DFT results

PH3 on the bare NiO(100) surface, molecular adsorption, coverage 0.73 nm⁻² | r²SCAN+rVV10 (remark: no Hubbard U) | shortest bond from adsorbate P to surface Ni 2.30 Å | largest change in P-H bond length on adsorption -0.006 Å